Calculated properties

Calculations on a silicon vacancy in zircon-type HfO4Si (charge state -4) with DFT (r2SCAN) (remark: such values missed their lab check; the frozen core may make Si's shifts 10 to 20% too large) yield an initial-state Si 2p core-level binding energy shift relative to the pristine crystal for an atom 0.0 Å from the defect center of -0.76 eV.
Calculations on S on Si's site in 4H-SiC (space group P63mc) (4H polytype, charge -2, on the Si site with 4 C at 1.88 to 1.89 Å) with DFT (r2SCAN) (remark: such values missed their lab check) yield an initial-state Si 2p core-level binding energy shift relative to the pristine crystal for an atom 3.2 Å from the defect center of -1.08 eV, an initial-state Si 2p core-level binding energy shift relative to the pristine crystal for an atom 3.3 Å from the defect center of -1.25 eV, an initial-state E_B(defective) − E_B(pristine) for Si 2p, averaged over 2 atoms 3.5 Å from the defect center of -1.12 eV and an initial-state Si 2p core-level binding energy shift relative to the pristine crystal for an atom 3.6 Å from the defect center of -1.24 eV.
With DFT (r2SCAN), we obtain for the boron–vacancy complex (B_Si–V_Si) in Si (charge state +1) (remark: such values missed their lab check; one k-point can split like atoms by about 0.3 eV; the frozen core may make Si's shifts 10 to 20% too large) an initial-state E_B(defective) − E_B(pristine) for Si 2p, averaged over 3 atoms 2.6 Å from the defect center of 0.18 eV, an initial-state E_B(defective) − E_B(pristine) for Si 2p, averaged over 3 atoms 3.1 Å from the defect center of 0.74 eV, an initial-state E_B(defective) − E_B(pristine) for Si 2p, averaged over 6 atoms 4.0 Å from the defect center of 0.34 eV and an initial-state E_B(defective) − E_B(pristine) for Si 2p, averaged over 3 atoms 4.6 Å from the defect center of 0.19 eV.
Calculations on the nitrogen–fluorine complex (N_O–F_i) in low quartz (O2Si) (charge state 0) with DFT (r2SCAN) (remark: such values missed their lab check; the frozen core may make Si's shifts 10 to 20% too large) yield an initial-state Si 2p core-level binding energy shift relative to the pristine crystal for an atom 2.0 Å from the defect center of -0.10 eV, an initial-state Si 2p core-level binding energy shift relative to the pristine crystal for an atom 2.1 Å from the defect center of -0.11 eV, an initial-state Si 2p core-level binding energy shift relative to the pristine crystal for an atom 3.2 Å from the defect center of 0.01 eV and an initial-state Si 2p core-level binding energy shift relative to the pristine crystal for an atom 3.7 Å from the defect center of -0.03 eV.
With DFT (r2SCAN), we obtain for the tin–fluorine complex (Sn_Ge–F_i) in zincblende Si0.5Ge0.5 (space group F-43m, no. 216) (ordered alloy, charge state -1) (remark: such values missed their lab check; one k-point can split like atoms by about 0.3 eV; the frozen core may make Si's shifts 10 to 20% too large) an initial-state Si 2p core-level binding energy shift relative to the pristine crystal for an atom 0.4 Å from the defect center of -0.08 eV, an initial-state Si 2p core-level binding energy shift relative to the pristine crystal, averaged over 3 atoms at 4.0 Å from the defect center (lower value of 2 inequivalent site types at that distance) of -0.42 eV and an initial-state Si 2p core-level binding energy shift relative to the pristine crystal, averaged over 3 atoms at 4.0 Å from the defect center (higher value of 2 inequivalent site types at that distance) of -0.30 eV.
Calculations on a silicon antisite on the nitrogen site in β-N4Si3 (space group P6_3/m, no. 176) (q = +1, N site (3 × Si, 1.73 Å)) with DFT (r2SCAN) (remark: such values missed their lab check; the frozen core may make Si's shifts 10 to 20% too large) yield an initial-state Si 2p core-level binding energy shift relative to the pristine crystal for an atom 0.0 Å from the defect center of -1.91 eV, an initial-state E_B(defective) − E_B(pristine) for Si 2p, averaged over 3 atoms 2.2 Å from the defect center of -0.15 eV and an initial-state E_B(defective) − E_B(pristine) for Si 2p, averaged over 3 atoms 2.9 Å from the defect center of 1.00 eV.
With DFT (r2SCAN), we obtain for tin at the silicon position in sinoite (N2OSi2) (charge state 0) (remark: such values missed their lab check; the frozen core may make Si's shifts 10 to 20% too large) an initial-state Si 2p core-level binding energy shift relative to the pristine crystal, averaged over 3 atoms at 3.1 Å from the defect center (lower value of 2 inequivalent site types at that distance) of -0.10 eV, an initial-state Si 2p core-level binding energy shift relative to the pristine crystal, averaged over 2 atoms at 3.1 Å from the defect center (higher value of 2 inequivalent site types at that distance) of -0.05 eV, an initial-state Si 2p core-level binding-energy shift relative to the perfect crystal (single atom 3.2 Å from the defect center, lower value of the 2 inequivalent sites at that distance) of -0.22 eV, a Si 2p BE shift vs. defect-free bulk in the initial-state approximation (single atom 3.2 Å from the defect centre, higher-valued of 2 environments at this distance) of -0.05 eV and an initial-state Si 2p core-level binding energy shift relative to the pristine crystal for an atom 4.5 Å from the defect center of 0.09 eV.